Computed values

According to r2SCAN meta-GGA, BaSrScGaSnO<sub>3</sub> (Pbcm, orthorhombic) has a formation energy of -2.42 eV per atom. At the r2SCAN meta-GGA level, Na<sub>10</sub>TaGaP<sub>6</sub> (P2<sub>1</sub>/c, monoclinic) shows a formation energy of -0.61 eV per atom. At the r2SCAN meta-GGA level, Ir<sub>2</sub>Si (P4/nmm, tetragonal) shows a formation energy of -0.27 eV per atom. According to r2SCAN meta-GGA, Mn<sub>3</sub>FeAl<sub>2</sub>Ta<sub>2</sub>N<sub>8</sub> (Pc, monoclinic) has a formation energy of -0.97 eV per atom. According to r2SCAN+rVV10, BeZn3 (P63/mmc) has a formation energy of 0.11 eV per atom. At the r2SCAN meta-GGA level, Ag<sub>2</sub>CuSeBr<sub>2</sub> (Imm2, orthorhombic) shows a formation energy of -0.28 eV per atom. At the HSE06+D3 level, Hg<sub>2</sub>InGa<sub>2</sub>AlS<sub>8</sub> (P2, monoclinic) shows a formation energy of -0.73 eV per atom. According to r2SCAN meta-GGA, Ag<sub>8</sub>ZnAl<sub>7</sub>O<sub>16</sub> (R-3m, rhombohedral) has a formation energy of -2.00 eV per atom. According to rev-vdW-DF2, GaSbO3 (R-3) has a formation energy of -1.64 eV per atom. At the r2SCAN meta-GGA level, Ra<sub>3</sub>GaN<sub>3</sub> (P6<sub>3</sub>/m, hexagonal) shows a formation energy of -0.52 eV per atom. According to r2SCAN+rVV10, Li<sub>2</sub>TiS<sub>3</sub> (C2/m, monoclinic) has a formation energy of -1.57 eV per atom. At the r2SCAN+rVV10 level, Hf<sub>8</sub>Hg<sub>3</sub>B<sub>4</sub>Bi<sub>5</sub> (P-6m2, hexagonal) shows a formation energy of -0.46 eV per atom. According to r2SCAN meta-GGA, Mg9W12(OH)2S24IBr9Cl6 (P3) has a formation energy of -1.31 eV per atom. According to r2SCAN meta-GGA, PbZrSiO<sub>5</sub> (C2/c, monoclinic) has a formation energy of -2.85 eV per atom. According to r2SCAN meta-GGA, Ti<sub>2</sub>VPbSnC<sub>2</sub> (P3m1, trigonal) has a formation energy of -0.51 eV per atom. According to r2SCAN meta-GGA, Ta<sub>3</sub>C<sub>2</sub> (R-3, rhombohedral) has a formation energy of -0.61 eV per atom. According to r2SCAN+rVV10, Al3IrTe6 (P-31c) has a formation energy of -0.34 eV per atom. According to r2SCAN+rVV10, Ca<sub>4</sub>Ge<sub>2</sub>S<sub>3</sub> (P6<sub>3</sub>/mmc, hexagonal) has a formation energy of -1.83 eV per atom. At the r2SCAN+rVV10 level, Li<sub>17</sub>Th<sub>2</sub>Bi<sub>5</sub>Te<sub>5</sub> (P3m1, trigonal) shows a formation energy of -0.87 eV per atom. According to optB86b-vdW, PaON (Pnma, orthorhombic) has a formation energy of -2.95 eV per atom. According to r2SCAN meta-GGA, BaAg<sub>5</sub>Al<sub>7</sub> (Imm2, orthorhombic) has a formation energy of -0.13 eV per atom. At the r2SCAN meta-GGA level, MgPdIn (F-43m, cubic) shows a formation energy of -0.49 eV per atom. At the r2SCAN meta-GGA level, La<sub>3</sub>Mg<sub>3</sub>Ru<sub>2</sub> (C2/m, monoclinic) shows a formation energy of -0.20 eV per atom. At the r2SCAN meta-GGA level, Be<sub>4</sub>WN<sub>4</sub> (R3m, rhombohedral) shows a formation energy of -1.05 eV per atom. At the r2SCAN meta-GGA level, Ta<sub>36</sub>AuSi<sub>17</sub>C<sub>18</sub> (P-6m2, hexagonal) shows a formation energy of -0.56 eV per atom. According to r2SCAN meta-GGA, LiMgZn2GaO5 (C2) has a formation energy of -2.10 eV per atom. At the r2SCAN meta-GGA level, Lu<sub>7</sub>NiPt<sub>16</sub>Cu<sub>8</sub> (I4/mmm, tetragonal) shows a formation energy of -0.83 eV per atom. At the r2SCAN+D4 level, BiGeSe2I (R3m) shows a formation energy of -0.34 eV per atom. According to r2SCAN+rVV10, CsZr<sub>3</sub>InSb<sub>4</sub> (P6/mmm, hexagonal) has a formation energy of -0.48 eV per atom. At the r2SCAN+U level, Mg<sub>5</sub>NiPt<sub>2</sub>O<sub>8</sub> (P4/mmm, tetragonal) shows a formation energy of -1.87 eV per atom. According to r2SCAN meta-GGA, NaAl<sub>3</sub> (P6<sub>3</sub>/mmc, hexagonal) has a formation energy of 0.05 eV per atom. At the r2SCAN meta-GGA level, NiThN<sub>2</sub> (P4/mmm, tetragonal) shows a formation energy of -1.06 eV per atom.